First-principles data

formula; space group; system; method; e²qQ/h for ⁶⁹Ga [MHz]; Voronoi atomic spin population ρ [electrons]
wurtzite GaN; P6₃mc; Fe-on-Ga substitution paired with an In-on-Ga substitution, charge 0, spin 5/2, about Cs symmetry, nucleus: Ga with 4 N at 1.94 to 1.95 Å, 3.15 Å from the atom with the most spin, mean of 2 alike; r²SCAN on HSE06 geometries; 3.30; 0.009